Simulation summary

## A15 Nb3Pt, Pt-site Lu, site fraction 1/8
HSE06 results
energy of substitution: 3.4 eV

## Ti3TaC2N2 (11-20) surface [R-3m], 7.6 Å thick
r²SCAN+SOC results
vacuum work function: 3.5 eV